Computed values

rev-vdW-DF2 gives cyclo[C(CH(CH3)2)CHCH2C(CH3)CHCH]* on Ru(10-15) a net Bader charge on the adsorbate of -0.27 e, a work function change on adsorption (one adsorbate per 1.69 nm²) of -0.71 eV and a highest harmonic wavenumber of the adsorbate of 3058 cm-1.